r²SCAN gives a two-dimensional crystal of Ge2In2S5 an average distance from each atom to its closest neighbor of 2.613 Å, a z_max − z_min of the atomic positions of 12.18 Å, an a-axis length of 3.823 Å and a mean In-site bond distance (CN = 6) of 2.681 Å.

GGA-PBEsol predicts that AuPb4 in Ccce (+3% shear strain between [100] and [001]) has an average distance from each atom to its closest neighbor of 2.932 Å, a minimum first-shell distance around Pb of 2.919 Å and a first-shell Pb bond distance (max.) of 3.018 Å.

GGA-PBE predicts that W2CrO9 in Cmmm (on the lattice of W2MoO9) (remark: doubtful) has an average distance from each atom to its closest neighbor of 1.892 Å and a mean Cr-site bond distance (CN = 6) of 1.878 Å.

GGA-PBE predicts that ordered In0.5Ga0.5As0.5Sb0.5 in Pmm2 (+2.4% biaxial strain in the (001) plane, other dimensions held) has an average distance from each atom to its closest neighbor of 2.672 Å, a minimum first-shell distance around Ga of 2.617 Å and a first-shell Ga bond distance (max.) of 2.723 Å.

r²SCAN predicts that CaCu5-type LaCu5 in P6/mmm has an average distance from each atom to its closest neighbor of 2.597 Å, an a-axis length of 5.144 Å, a c of 4.078 Å and an avg. 1NN shell distance (Cu site) of 2.539 Å. As measured, it has a = 5.17, c = 4.12 Å (Zn5Ca type).

GGA-PBEsol gives Li8PbO6 in R-3 (-3% biaxial strain in the (11-20) plane, other dimensions held) an average distance from each atom to its closest neighbor of 1.892 Å, a minimum first-shell distance around O of 1.825 Å and a first-shell O bond distance (max.) of 2.186 Å.

GGA-PBE predicts that AgCuIn2S4 in I-4 (remark: doubtful) has an average distance from each atom to its closest neighbor of 2.409 Å.

GGA-PBE predicts that In5GaAs6 in Cm (+1.5% shear strain between [001] and [010]) has an average distance from each atom to its closest neighbor of 2.598 Å, a minimum first-shell distance around In of 2.647 Å and a first-shell In bond distance (max.) of 2.696 Å.

GGA-PBEsol gives Al6P5As in P3m1 (on the lattice of Ga6P5As) an average distance from each atom to its closest neighbor of 2.361 Å and a mean Al-site bond distance (CN = 4) of 2.371 Å.

GGA-PBEsol predicts that Cd2HgS3 in Imm2 (-2.25% biaxial strain in the (001) plane, other dimensions held) has an average distance from each atom to its closest neighbor of 2.487 Å, a minimum first-shell distance around Cd of 2.483 Å and a first-shell Cd bond distance (max.) of 2.485 Å.

GGA-PBE predicts that CuRu3Al2 in P-3m1 (on the lattice of NbRu3Al2) has an average distance from each atom to its closest neighbor of 2.628 Å and a mean Cu-site bond distance (CN = 8) of 2.648 Å.

GGA-PBE gives TiPt3Si4 in Pm (+3% biaxial strain in the (001) plane, other dimensions held) an average distance from each atom to its closest neighbor of 2.490 Å, a minimum first-shell distance around Pt of 2.445 Å and a first-shell Pt bond distance (max.) of 3.145 Å.

GGA-PBEsol predicts that WC-type NbN in P-6m2 (+2.4% biaxial strain in the (10-10) plane, other dimensions held) has an average distance from each atom to its closest neighbor of 2.240 Å, a minimum first-shell distance around Nb of 2.240 Å and a first-shell Nb bond distance (max.) of 2.259 Å.

PBE+D3(BJ) predicts that AlPNAs in P-6m2 (on the lattice of AlBNAs) has an average distance from each atom to its closest neighbor of 1.878 Å and a mean P-site bond distance (CN = 3) of 1.878 Å.

GGA-PBE predicts that AuCuSn2 in C2/m (-3% uniaxial strain along [001], other dimensions held) has an average distance from each atom to its closest neighbor of 2.678 Å, a minimum first-shell distance around Au of 2.592 Å and a first-shell Au bond distance (max.) of 2.853 Å.

GGA-PBEsol predicts that Co2NiCu2Al5 in P4mm (+1.5% biaxial strain in the (001) plane, other dimensions held) has an average distance from each atom to its closest neighbor of 2.499 Å, a minimum first-shell distance around Cu of 2.578 Å and a first-shell Cu bond distance (max.) of 3.009 Å.